Computed values

compound  space group  functional  hole mass (harmonic mean over directions) [m_e]
K8NaLi3P4  Imm2  PBEsol  0.894